Relaxed structures from a DFT study of N on C's site at the C core of the basal 90° Shockley partial in SiC (P63mc)

They can include metastable forms and reference structures, such as a clean host or a free molecule. Learned potentials proposed many of the starting structures, and made any amorphous part.

The defect in the dipole's cell (C447NSi448, charge -1), relaxed in r2SCAN:
896
Lattice="19.5304 -20.1947 -1.4829 17.7455 20.1947 1.5496 0 0 12.3107" pbc="T T T"
C 7.004 -2.96 -0.066
Si 5.311 -2.249 -0.068
C 19.093 -17.971 -0.024
Si 20.891 -17.346 -0.019
C 20.977 -15.451 0
C 15.685 -15.425 -0.011
Si 17.459 -14.802 -0.003
Si 22.77 -14.825 0.008
C 17.497 -12.909 0.016
C 22.812 -12.92 0.029
Si 15.735 -12.276 0.015
Si 21.04 -12.286 0.025
Si 26.386 -12.316 0.049
C 10.429 -10.408 0.022
C 15.737 -10.398 0.032
C 21.053 -10.392 0.041
Si 13.964 -9.777 0.031
Si 19.273 -9.761 0.04
C 8.651 -7.936 0.007
C 13.947 -7.902 0.047
Si 10.422 -7.331 0.029
C 10.412 -5.477 0.045
C 31.813 -5.321 0.029
Si 6.939 -4.827 -0.025
Si 28.182 -4.577 0.036
C 33.733 -2.814 -0.002
C 28.172 -2.603 0.001
Si 31.966 -2.152 -0.02
C 26.399 -10.397 0.053
Si 24.62 -9.748 0.051
C 19.255 -7.866 0.057
C 24.618 -7.831 0.064
C 29.973 -7.829 0.051
Si 15.703 -7.261 0.056
Si 21.026 -7.231 0.063
Si 26.401 -7.179 0.065
C 15.658 -5.384 0.079
C 20.976 -5.341 0.083
C 26.387 -5.257 0.079
Si 12.147 -4.802 0.07
Si 17.401 -4.73 0.083
Si 22.743 -4.693 0.091
C 12.091 -2.927 0.109
C 17.295 -2.841 0.105
C 22.63 -2.8 0.121
Si 10.332 -2.365 0.141
Si 15.495 -2.221 0.104
Si 20.802 -2.188 0.112
Si 26.229 -2.075 0.13
C 15.281 -0.34 0.142
C 20.588 -0.304 0.131
Si 13.402 0.235 0.123
Si 18.778 0.319 0.117
Si 24.052 0.371 0.191
C 25.846 -0.219 0.298
C 9.785 -0.56 0.443
C 8.234 -0.554 1.163
C 29.619 -0.195 1.303
Si 4.685 0.3 1.432
Si 31.408 0.385 1.427
Si 18.237 -17.334 1.516
C 23.645 -15.465 1.548
C 18.323 -15.442 1.534
Si 14.83 -14.775 1.531
Si 20.105 -14.812 1.541
Si 7.77 -7.335 1.541
C 7.782 -5.481 1.527
C 4.423 -2.877 1.476
C 30.999 -2.761 1.532
Si 7.875 -2.383 1.467
Si 2.699 -2.214 1.474
Si 34.666 -2.188 1.532
Si 29.209 -2.052 1.5
C 2.879 -0.317 1.452
C 34.871 -0.294 1.496
Si 36.672 0.331 1.513
C 4.902 2.192 1.466
C 31.582 2.275 1.5
Si 6.741 2.787 1.48
Si 33.356 2.882 1.516
Si 28.164 3.024 1.525
C 6.801 4.69 1.513
C 28.177 4.872 1.541
Si 29.946 5.454 1.54
C 12.205 9.769 1.548
Si 10.429 10.432 1.542
Si 15.774 10.4 1.548
C 15.799 12.304 1.531
C 21.103 12.288 1.538
Si 17.584 12.929 1.53
Si 22.876 12.899 1.541
Si 12.242 12.969 1.528
C 17.643 14.822 1.512
C 22.912 14.775 1.521
Si 14.099 15.481 1.506
Si 19.435 15.453 1.51
C 19.548 17.35 1.485
Si 17.804 17.994 1.481
C 14.855 -12.894 1.551
C 20.149 -12.913 1.56
C 25.483 -12.94 1.584
Si 13.09 -12.268 1.551
Si 18.381 -12.283 1.558
Si 23.709 -12.293 1.573
C 13.087 -10.403 1.565
C 18.389 -10.396 1.575
C 23.725 -10.388 1.586
Si 11.313 -9.795 1.562
Si 16.615 -9.766 1.575
Si 21.943 -9.754 1.584
Si 27.292 -9.749 1.595
C 11.302 -7.933 1.569
C 16.594 -7.88 1.592
C 21.932 -7.852 1.6
C 27.298 -7.82 1.601
Si 13.058 -7.291 1.584
Si 18.357 -7.244 1.598
Si 23.71 -7.21 1.605
Si 29.081 -7.174 1.589
C 13.025 -5.422 1.607
C 18.305 -5.359 1.618
C 23.671 -5.311 1.624
C 29.094 -5.238 1.577
Si 9.547 -4.897 1.594
Si 14.759 -4.751 1.615
Si 20.061 -4.715 1.625
Si 30.925 -4.663 1.564
Si 25.45 -4.646 1.629
C 14.66 -2.862 1.642
C 19.948 -2.823 1.648
Si 18.137 -2.202 1.643
C 10.491 2.09 1.627
C 15.935 2.196 1.63
C 21.252 2.231 1.638
C 26.43 2.393 1.637
Si 12.293 2.751 1.619
Si 17.696 2.831 1.626
Si 22.988 2.88 1.641
C 12.229 4.66 1.591
C 17.612 4.723 1.602
C 22.922 4.765 1.608
Si 8.616 5.282 1.561
Si 14.012 5.317 1.592
Si 19.376 5.363 1.601
Si 24.663 5.437 1.595
C 8.631 7.216 1.553
C 13.988 7.229 1.574
C 19.338 7.258 1.581
C 24.644 7.308 1.577
C 29.953 7.323 1.559
Si 12.199 7.851 1.563
Si 17.555 7.874 1.574
Si 22.869 7.901 1.578
Si 28.179 7.929 1.562
C 17.55 9.767 1.556
C 22.859 9.775 1.563
Si 21.09 10.402 1.557
Si 26.399 10.395 1.565
C 9.556 -3.07 1.651
C 25.358 -2.746 1.666
Si 12.87 -2.26 1.654
Si 23.494 -2.156 1.664
C 12.561 -0.386 1.721
C 17.939 -0.318 1.659
C 23.228 -0.278 1.715
Si 16.117 0.301 1.657
Si 21.427 0.339 1.673
Si 10.687 0.193 1.831
Si 26.625 0.547 1.879
Si 7.474 0.209 2.788
Si 28.831 0.55 2.805
C 5.594 -0.355 2.916
C 7.005 -2.977 3.018
Si 5.327 -2.25 3
C 32.232 -0.264 2.98
Si 2.045 0.322 2.992
Si 34.029 0.348 3.029
C 7.667 2.111 2.991
C 2.222 2.215 3.004
C 29.006 2.397 3.043
Si 4.036 2.833 3.006
Si 30.764 2.945 3.046
Si 5.92 5.34 3.05
C 14.975 14.837 3.049
Si 16.778 15.462 3.047
C 16.89 17.361 3.025
C 19.091 -17.97 3.055
Si 20.888 -17.343 3.06
C 15.685 -15.425 3.067
C 20.975 -15.449 3.078
Si 17.459 -14.802 3.075
Si 22.768 -14.823 3.087
C 17.497 -12.909 3.094
C 22.81 -12.918 3.107
Si 15.735 -12.276 3.093
Si 21.039 -12.285 3.103
Si 26.387 -12.314 3.127
C 10.43 -10.408 3.099
C 15.736 -10.398 3.109
C 21.052 -10.391 3.119
C 26.399 -10.396 3.131
Si 13.964 -9.776 3.107
Si 19.273 -9.761 3.118
Si 24.62 -9.748 3.128
C 8.65 -7.942 3.085
C 13.945 -7.9 3.122
C 19.256 -7.866 3.134
C 24.618 -7.831 3.142
C 29.973 -7.828 3.129
Si 10.423 -7.346 3.111
Si 15.701 -7.259 3.131
Si 21.026 -7.231 3.141
Si 26.401 -7.179 3.143
C 10.416 -5.5 3.131
C 31.813 -5.32 3.107
Si 6.937 -4.845 3.056
Si 12.146 -4.814 3.15
Si 28.182 -4.577 3.113
C 33.733 -2.814 3.076
C 28.172 -2.603 3.079
Si 31.966 -2.152 3.058
C 34.199 2.238 3.054
Si 9.538 2.687 3.132
C 9.52 4.624 3.114
C 14.933 4.704 3.138
C 20.276 4.739 3.145
C 25.545 4.836 3.135
C 30.809 4.818 3.073
Si 11.316 5.286 3.123
Si 16.706 5.347 3.136
Si 22.03 5.385 3.142
Si 27.299 5.472 3.09
C 11.307 7.213 3.105
C 16.67 7.248 3.117
C 21.997 7.272 3.12
C 27.295 7.332 3.099
Si 9.528 7.859 3.092
Si 14.882 7.864 3.109
Si 20.219 7.885 3.117
Si 25.52 7.921 3.112
C 9.536 9.785 3.082
C 14.881 9.766 3.091
C 20.208 9.769 3.098
C 25.513 9.782 3.106
Si 13.103 10.409 3.084
Si 18.437 10.401 3.092
Si 23.74 10.395 3.1
C 13.126 12.323 3.07
C 18.457 12.298 3.073
C 23.742 12.268 3.084
Si 14.92 12.939 3.067
Si 20.235 12.92 3.073
C 20.287 14.807 3.055
Si 22.069 15.425 3.055
C 15.654 -5.378 3.151
C 20.977 -5.341 3.16
C 26.387 -5.257 3.157
Si 17.4 -4.729 3.158
Si 22.744 -4.693 3.169
C 12.09 -2.934 3.191
C 17.29 -2.838 3.178
C 22.632 -2.8 3.197
Si 10.325 -2.397 3.219
Si 15.49 -2.221 3.179
Si 20.805 -2.187 3.188
Si 26.23 -2.075 3.207
C 15.265 -0.337 3.202
C 20.593 -0.303 3.207
Si 13.426 0.27 3.228
Si 18.786 0.322 3.19
C 13.242 2.165 3.172
C 18.61 2.215 3.169
C 23.868 2.263 3.186
Si 15.017 2.809 3.163
Si 20.358 2.852 3.171
Si 25.569 2.975 3.173
Si 24.052 0.371 3.268
C 25.846 -0.219 3.375
C 9.9 -0.566 3.512
C 8.308 -0.55 4.211
C 29.618 -0.195 4.38
Si 7.898 -2.382 4.535
Si 2.711 -2.212 4.548
C 2.92 -0.316 4.515
Si 4.753 0.295 4.48
Si 31.407 0.386 4.505
C 4.926 2.188 4.532
Si 6.772 2.768 4.538
C 17.985 19.89 4.541
Si 18.236 -17.332 4.594
C 23.648 -15.468 4.62
C 18.322 -15.441 4.612
Si 14.83 -14.776 4.609
Si 20.104 -14.811 4.619
C 14.855 -12.894 4.628
C 20.148 -12.912 4.638
Si 13.09 -12.269 4.628
Si 18.381 -12.283 4.636
Si 23.71 -12.294 4.65
C 13.088 -10.404 4.643
Si 11.314 -9.8 4.641
Si 7.77 -7.339 4.621
C 7.784 -5.485 4.608
Si 30.925 -4.663 4.642
C 4.435 -2.871 4.551
C 30.998 -2.761 4.61
Si 34.665 -2.188 4.61
Si 29.209 -2.052 4.578
C 34.869 -0.293 4.575
Si 36.669 0.333 4.593
C 31.582 2.275 4.578
Si 33.355 2.882 4.594
Si 28.164 3.024 4.603
C 6.812 4.679 4.583
C 28.177 4.872 4.618
Si 8.624 5.281 4.638
Si 29.946 5.454 4.617
C 8.633 7.217 4.631
C 29.953 7.323 4.636
Si 12.202 7.856 4.642
Si 28.18 7.929 4.639
C 12.206 9.773 4.626
C 17.55 9.769 4.634
C 22.858 9.772 4.642
Si 10.43 10.434 4.62
Si 15.775 10.402 4.628
Si 21.089 10.4 4.635
Si 26.398 10.39 4.644
C 15.799 12.305 4.609
C 21.101 12.286 4.616
Si 17.584 12.929 4.609
Si 22.873 12.893 4.619
Si 12.242 12.97 4.606
C 17.643 14.822 4.591
C 22.909 14.767 4.601
Si 14.099 15.481 4.584
Si 19.434 15.451 4.59
C 19.546 17.348 4.568
Si 17.803 17.994 4.562
C 25.484 -12.943 4.658
C 18.389 -10.396 4.652
C 23.725 -10.388 4.663
Si 16.615 -9.766 4.651
Si 21.943 -9.755 4.662
Si 27.292 -9.749 4.673
C 11.305 -7.94 4.65
C 16.594 -7.879 4.667
C 21.932 -7.852 4.677
C 27.298 -7.82 4.679
Si 13.06 -7.296 4.663
Si 18.357 -7.244 4.674
Si 23.71 -7.21 4.683
Si 29.081 -7.174 4.667
C 13.029 -5.427 4.683
C 18.306 -5.359 4.692
C 23.672 -5.311 4.702
C 29.094 -5.238 4.654
Si 9.55 -4.909 4.674
Si 14.763 -4.754 4.693
Si 20.062 -4.715 4.701
Si 25.45 -4.646 4.706
C 9.566 -3.082 4.732
C 14.668 -2.864 4.718
C 19.949 -2.823 4.722
C 25.358 -2.746 4.743
Si 12.883 -2.262 4.733
Si 18.141 -2.203 4.716
Si 23.495 -2.156 4.741
C 17.944 -0.318 4.724
Si 16.131 0.305 4.724
C 10.513 2.085 4.712
C 15.945 2.199 4.705
C 21.252 2.231 4.716
C 26.429 2.393 4.714
Si 12.31 2.762 4.705
Si 17.704 2.835 4.703
Si 22.987 2.88 4.719
C 12.236 4.668 4.67
C 17.616 4.725 4.681
C 22.922 4.765 4.685
Si 14.019 5.324 4.671
Si 19.379 5.365 4.68
Si 24.663 5.437 4.672
C 13.991 7.234 4.651
C 19.34 7.259 4.659
C 24.644 7.307 4.655
Si 17.557 7.876 4.653
Si 22.869 7.9 4.657
C 12.602 -0.379 4.802
C 23.229 -0.277 4.793
Si 21.428 0.339 4.75
Si 10.725 0.185 4.944
Si 26.625 0.547 4.958
Si 7.513 0.211 5.875
Si 28.831 0.55 5.884
C 5.626 -0.353 5.989
C 19.094 -17.97 6.13
Si 20.892 -17.344 6.133
C 15.685 -15.425 6.145
Si 6.946 -4.834 6.135
C 7.026 -2.96 6.096
Si 5.342 -2.245 6.076
Si 31.965 -2.152 6.136
C 32.231 -0.264 6.058
Si 2.064 0.322 6.058
Si 34.027 0.348 6.107
C 7.684 2.109 6.065
C 2.229 2.215 6.075
C 34.198 2.239 6.132
C 29.006 2.397 6.12
Si 4.045 2.829 6.073
Si 30.764 2.945 6.124
Si 5.923 5.334 6.12
C 13.126 12.324 6.148
Si 14.92 12.939 6.146
C 14.975 14.837 6.127
C 20.29 14.809 6.133
Si 22.073 15.428 6.132
Si 16.777 15.462 6.126
C 16.889 17.36 6.104
C 20.977 -15.45 6.154
Si 17.459 -14.801 6.153
Si 22.77 -14.826 6.162
C 17.497 -12.909 6.172
C 22.811 -12.92 6.183
Si 15.735 -12.276 6.17
Si 21.04 -12.286 6.181
Si 26.386 -12.315 6.202
C 10.43 -10.409 6.178
C 15.737 -10.399 6.186
C 21.053 -10.391 6.196
C 26.399 -10.396 6.208
Si 13.965 -9.778 6.185
Si 19.273 -9.761 6.195
Si 24.62 -9.748 6.206
C 8.651 -7.94 6.166
C 13.947 -7.904 6.199
C 19.255 -7.866 6.211
C 24.618 -7.831 6.219
C 29.973 -7.829 6.207
Si 10.426 -7.347 6.191
Si 15.703 -7.261 6.207
Si 21.026 -7.232 6.218
Si 26.401 -7.179 6.221
C 10.421 -5.502 6.211
C 15.659 -5.382 6.226
C 20.977 -5.341 6.237
C 26.387 -5.257 6.235
C 31.813 -5.321 6.184
Si 12.153 -4.819 6.227
Si 17.405 -4.731 6.234
Si 22.744 -4.693 6.246
Si 28.182 -4.577 6.191
C 33.732 -2.814 6.154
C 28.172 -2.603 6.156
C 13.26 2.166 6.249
C 18.609 2.214 6.248
Si 9.555 2.678 6.215
Si 15.027 2.813 6.243
Si 20.357 2.851 6.25
C 9.527 4.62 6.193
C 14.938 4.707 6.215
C 20.276 4.739 6.224
C 25.545 4.836 6.213
C 30.809 4.818 6.151
Si 11.32 5.287 6.202
Si 16.709 5.349 6.216
Si 22.03 5.385 6.221
Si 27.299 5.472 6.168
C 11.308 7.214 6.183
C 16.671 7.249 6.195
C 21.997 7.272 6.199
C 27.295 7.332 6.177
Si 9.529 7.861 6.169
Si 14.883 7.865 6.189
Si 20.219 7.885 6.196
Si 25.52 7.92 6.19
C 9.537 9.786 6.159
C 14.881 9.767 6.17
C 20.208 9.769 6.178
C 25.513 9.781 6.185
Si 13.104 10.41 6.164
Si 18.438 10.402 6.171
Si 23.739 10.394 6.179
C 18.458 12.298 6.151
C 23.742 12.266 6.163
Si 20.236 12.92 6.152
C 12.106 -2.94 6.262
C 17.301 -2.841 6.252
C 22.631 -2.8 6.275
Si 10.343 -2.401 6.291
Si 15.509 -2.224 6.254
Si 20.804 -2.188 6.265
Si 26.229 -2.075 6.285
C 15.309 -0.339 6.264
C 20.591 -0.304 6.282
Si 13.497 0.271 6.293
Si 18.785 0.32 6.266
Si 24.051 0.371 6.347
C 23.868 2.262 6.264
Si 25.569 2.974 6.251
C 25.846 -0.219 6.454
C 9.947 -0.566 6.588
C 8.347 -0.532 7.318
C 29.618 -0.195 7.458
C 4.441 -2.867 7.624
Si 7.922 -2.359 7.621
Si 2.715 -2.211 7.622
C 2.924 -0.315 7.587
C 34.871 -0.293 7.65
Si 4.759 0.296 7.551
Si 31.407 0.386 7.583
C 4.925 2.188 7.602
Si 6.766 2.769 7.607
C 19.551 17.35 7.642
Si 17.807 17.995 7.637
C 17.997 19.891 7.612
Si 18.238 -17.333 7.67
C 23.649 -15.47 7.697
C 18.323 -15.442 7.689
Si 14.83 -14.776 7.686
Si 20.106 -14.812 7.696
C 14.855 -12.894 7.706
C 20.149 -12.914 7.715
C 25.484 -12.944 7.735
Si 13.09 -12.268 7.706
Si 18.382 -12.284 7.714
Si 23.71 -12.295 7.727
C 13.088 -10.404 7.721
C 18.39 -10.396 7.73
C 23.725 -10.389 7.741
Si 11.314 -9.798 7.721
Si 16.615 -9.766 7.729
Si 21.943 -9.755 7.739
C 11.306 -7.937 7.731
C 16.595 -7.88 7.744
Si 7.773 -7.328 7.7
Si 13.063 -7.298 7.74
Si 29.081 -7.174 7.745
C 7.79 -5.469 7.689
C 29.094 -5.238 7.732
Si 30.925 -4.663 7.72
C 30.998 -2.761 7.687
Si 34.666 -2.188 7.686
Si 29.209 -2.052 7.656
Si 36.674 0.333 7.665
C 31.582 2.275 7.656
Si 33.355 2.882 7.672
Si 28.164 3.024 7.681
C 6.811 4.68 7.654
C 12.237 4.663 7.747
C 28.177 4.872 7.696
Si 8.62 5.288 7.708
Si 14.018 5.32 7.75
Si 29.946 5.454 7.695
C 8.631 7.22 7.705
C 13.99 7.231 7.729
C 19.339 7.258 7.738
C 24.644 7.307 7.733
C 29.953 7.323 7.714
Si 12.202 7.853 7.722
Si 17.556 7.875 7.733
Si 22.869 7.9 7.735
Si 28.179 7.928 7.718
C 12.205 9.771 7.705
C 17.55 9.768 7.714
C 22.859 9.773 7.721
Si 10.43 10.433 7.698
Si 15.775 10.4 7.707
Si 21.09 10.401 7.714
Si 26.399 10.391 7.723
C 15.8 12.305 7.688
C 21.104 12.288 7.695
Si 17.585 12.929 7.687
Si 22.877 12.898 7.697
Si 12.242 12.969 7.684
C 17.644 14.822 7.668
C 22.916 14.774 7.678
Si 14.098 15.481 7.662
Si 19.436 15.453 7.667
Si 27.292 -9.75 7.75
C 21.932 -7.852 7.755
C 27.298 -7.821 7.756
Si 18.357 -7.245 7.752
Si 23.71 -7.21 7.761
C 13.038 -5.433 7.758
C 18.307 -5.36 7.77
C 23.671 -5.311 7.78
Si 9.56 -4.897 7.753
Si 14.771 -4.759 7.77
Si 20.063 -4.716 7.779
Si 25.449 -4.646 7.784
C 9.586 -3.07 7.808
C 14.693 -2.873 7.79
C 19.951 -2.824 7.801
C 25.357 -2.746 7.821
Si 12.918 -2.272 7.802
Si 18.143 -2.205 7.796
Si 23.493 -2.156 7.819
C 12.708 -0.389 7.825
C 17.949 -0.32 7.804
Si 16.135 0.298 7.811
Si 21.425 0.338 7.829
C 10.53 2.062 7.798
C 15.941 2.194 7.788
C 21.251 2.23 7.794
C 26.429 2.393 7.792
Si 12.317 2.755 7.788
Si 17.7 2.831 7.785
Si 22.987 2.879 7.797
C 17.614 4.723 7.76
C 22.921 4.764 7.764
Si 19.377 5.364 7.759
Si 24.663 5.437 7.751
C 23.226 -0.278 7.871
Si 10.899 0.158 7.959
Si 26.624 0.547 8.036
Si 7.502 0.226 9.013
Si 28.831 0.55 8.962
C 5.607 -0.347 9.069
C 32.232 -0.264 9.135
Si 2.059 0.322 9.128
C 7.66 2.128 9.136
Si 4.045 2.826 9.148
C 19.095 -17.971 9.207
Si 20.893 -17.346 9.211
C 20.978 -15.452 9.232
C 15.685 -15.425 9.222
Si 17.459 -14.802 9.23
Si 22.771 -14.827 9.239
C 17.498 -12.909 9.249
Si 15.735 -12.276 9.248
C 8.653 -7.935 9.242
Si 6.954 -4.806 9.217
C 7.036 -2.919 9.181
C 33.733 -2.814 9.231
C 28.172 -2.603 9.234
Si 5.339 -2.234 9.153
Si 31.966 -2.152 9.213
Si 34.03 0.348 9.183
C 2.229 2.214 9.15
C 34.199 2.238 9.209
C 29.006 2.397 9.198
Si 30.764 2.945 9.202
C 30.809 4.818 9.229
Si 5.924 5.333 9.195
Si 27.299 5.472 9.246
Si 9.529 7.857 9.246
C 9.536 9.784 9.237
C 14.88 9.762 9.249
Si 13.103 10.408 9.242
Si 18.438 10.402 9.249
C 13.126 12.323 9.226
C 18.46 12.299 9.229
C 23.745 12.272 9.24
Si 14.92 12.939 9.223
Si 20.238 12.923 9.229
C 14.975 14.837 9.205
C 20.294 14.811 9.21
Si 22.077 15.434 9.209
Si 16.778 15.463 9.203
C 16.891 17.361 9.179
C 22.812 -12.921 9.261
Si 21.04 -12.287 9.258
Si 26.386 -12.317 9.28
C 10.429 -10.408 9.256
C 15.737 -10.398 9.264
C 21.053 -10.392 9.274
C 26.399 -10.398 9.286
Si 13.965 -9.777 9.264
Si 19.273 -9.761 9.273
Si 24.62 -9.749 9.283
C 13.947 -7.902 9.279
C 19.255 -7.866 9.289
C 24.618 -7.832 9.297
C 29.973 -7.83 9.284
Si 10.426 -7.337 9.271
Si 15.704 -7.263 9.286
Si 21.026 -7.232 9.296
Si 26.401 -7.18 9.299
C 10.427 -5.488 9.291
C 15.66 -5.387 9.305
C 20.976 -5.341 9.315
C 26.387 -5.258 9.312
C 31.813 -5.321 9.262
Si 12.168 -4.819 9.302
Si 17.405 -4.732 9.314
Si 22.743 -4.693 9.324
Si 28.181 -4.578 9.269
C 12.142 -2.962 9.33
C 17.303 -2.844 9.333
Si 10.414 -2.364 9.329
Si 15.507 -2.228 9.342
Si 20.803 -2.188 9.345
C 15.311 -0.347 9.347
Si 18.78 0.318 9.35
C 13.238 2.135 9.333
C 18.608 2.211 9.328
C 23.868 2.262 9.342
Si 9.513 2.698 9.263
Si 15.007 2.794 9.327
Si 20.356 2.85 9.328
Si 25.569 2.974 9.329
C 9.514 4.63 9.255
C 14.928 4.693 9.295
C 20.276 4.738 9.302
C 25.545 4.836 9.29
Si 11.312 5.274 9.279
Si 16.701 5.342 9.295
Si 22.029 5.385 9.299
C 11.307 7.207 9.261
C 16.667 7.244 9.273
C 21.996 7.272 9.278
C 27.295 7.332 9.255
Si 14.878 7.857 9.268
Si 20.219 7.885 9.274
Si 25.52 7.921 9.268
C 20.209 9.77 9.256
C 25.513 9.782 9.263
Si 23.741 10.398 9.257
C 22.63 -2.8 9.353
Si 26.229 -2.075 9.363
N 10.367 -0.627 9.39
C 20.588 -0.305 9.363
Si 13.465 0.228 9.416
Si 24.05 0.371 9.424
C 25.845 -0.219 9.531
C 29.619 -0.195 10.536
C 8.082 -0.399 10.626
Si 4.723 0.294 10.632
Si 18.239 -17.334 10.748
C 4.433 -2.866 10.7
Si 7.894 -2.284 10.725
Si 2.706 -2.211 10.698
Si 29.209 -2.052 10.734
C 2.902 -0.316 10.662
C 34.872 -0.293 10.727
Si 36.674 0.332 10.743
Si 31.408 0.386 10.66
C 4.916 2.185 10.684
C 31.582 2.275 10.734
Si 6.756 2.771 10.696
Si 33.356 2.882 10.749
C 6.806 4.681 10.736
C 17.644 14.823 10.745
Si 14.099 15.481 10.74
Si 19.436 15.453 10.743
C 19.55 17.35 10.715
Si 17.807 17.995 10.712
C 17.994 19.891 10.686
C 23.647 -15.469 10.777
C 18.324 -15.442 10.766
Si 14.83 -14.776 10.764
Si 20.106 -14.813 10.773
C 14.855 -12.894 10.784
C 20.149 -12.914 10.793
C 25.484 -12.943 10.814
Si 13.09 -12.268 10.784
Si 18.382 -12.284 10.792
Si 23.71 -12.295 10.805
C 13.088 -10.403 10.799
C 18.39 -10.396 10.808
C 23.725 -10.389 10.818
Si 11.314 -9.796 10.798
Si 16.615 -9.766 10.807
Si 21.943 -9.755 10.817
Si 27.292 -9.751 10.828
C 11.306 -7.936 10.807
C 16.594 -7.88 10.825
C 21.932 -7.852 10.833
C 27.298 -7.821 10.834
Si 7.778 -7.32 10.774
Si 13.061 -7.293 10.821
Si 18.357 -7.245 10.831
Si 23.71 -7.21 10.839
Si 29.081 -7.175 10.822
C 7.796 -5.458 10.761
C 13.034 -5.428 10.845
C 29.094 -5.238 10.81
Si 9.557 -4.849 10.816
Si 30.925 -4.663 10.798
C 30.998 -2.761 10.765
Si 34.666 -2.188 10.764
C 10.357 2.018 10.831
Si 28.164 3.024 10.758
C 12.201 4.61 10.824
C 17.612 4.719 10.837
C 22.921 4.764 10.841
C 28.177 4.872 10.774
Si 8.617 5.28 10.787
Si 13.995 5.291 10.827
Si 19.375 5.362 10.836
Si 24.663 5.437 10.828
Si 29.946 5.454 10.773
C 8.631 7.215 10.784
C 13.98 7.214 10.807
C 19.338 7.257 10.815
C 24.643 7.308 10.811
C 29.953 7.323 10.792
Si 12.198 7.849 10.798
Si 17.554 7.873 10.809
Si 22.869 7.902 10.813
Si 28.179 7.929 10.795
C 12.204 9.768 10.782
C 17.55 9.767 10.79
C 22.86 9.775 10.798
Si 10.429 10.431 10.776
Si 15.775 10.4 10.783
Si 21.092 10.404 10.791
Si 26.4 10.395 10.8
C 15.8 12.304 10.765
C 21.107 12.293 10.772
Si 17.585 12.929 10.764
Si 22.881 12.906 10.774
Si 12.242 12.969 10.762
C 22.923 14.786 10.755
C 18.306 -5.36 10.851
C 23.671 -5.311 10.857
Si 14.772 -4.759 10.851
Si 20.061 -4.715 10.858
Si 25.449 -4.646 10.862
C 9.582 -2.986 10.851
C 14.689 -2.889 10.876
C 19.948 -2.824 10.881
C 25.357 -2.746 10.899
Si 12.909 -2.246 10.887
Si 18.138 -2.206 10.878
Si 23.493 -2.156 10.897
C 12.703 -0.444 10.931
C 17.939 -0.322 10.89
C 23.226 -0.278 10.949
Si 9.932 0.124 10.916
Si 16.115 0.291 10.898
Si 21.425 0.338 10.907
C 15.936 2.189 10.867
C 21.251 2.23 10.872
C 26.43 2.392 10.87
Si 12.238 2.654 10.854
Si 17.695 2.828 10.862
Si 22.987 2.879 10.874
Si 26.625 0.547 11.113
Si 28.831 0.55 12.039
Si 7.273 0.238 12.129
C 5.482 -0.352 12.198
C 32.233 -0.264 12.213
Si 2.053 0.32 12.214
C 2.226 2.212 12.231
Si 4.04 2.827 12.233
Si 34.03 0.348 12.261
C 7.606 2.124 12.259
C 34.2 2.238 12.286
C 29.006 2.397 12.276
Si 30.764 2.945 12.28
C 9.505 4.614 12.345
C 30.81 4.818 12.307
Si 5.922 5.335 12.278
Si 27.299 5.472 12.324
C 11.304 7.203 12.337
C 16.666 7.243 12.349
C 27.295 7.332 12.332
Si 9.528 7.855 12.324
Si 14.877 7.856 12.341
Si 20.218 7.885 12.35
Si 25.52 7.922 12.345
C 9.536 9.783 12.315
C 14.879 9.762 12.323
C 20.209 9.77 12.332
C 25.513 9.783 12.339
Si 13.103 10.407 12.318
Si 18.438 10.402 12.325
Si 23.743 10.401 12.333
C 13.126 12.322 12.303
C 18.459 12.299 12.306
C 23.749 12.277 12.317
Si 14.92 12.939 12.3
Si 20.237 12.923 12.306
C 14.975 14.837 12.282
C 20.291 14.811 12.286
Si 22.074 15.434 12.285
Si 16.778 15.463 12.28
C 16.891 17.361 12.256
C 13.221 2.139 12.405
C 18.607 2.212 12.404
C 23.868 2.262 12.419
Si 9.486 2.674 12.366
Si 14.997 2.792 12.394
Si 20.356 2.85 12.405
Si 25.569 2.974 12.406
C 14.924 4.691 12.37
C 20.275 4.738 12.379
C 25.545 4.836 12.368
Si 11.306 5.267 12.352
Si 16.699 5.34 12.369
Si 22.029 5.385 12.375
C 21.996 7.272 12.354
C 17.99 19.89 13.766
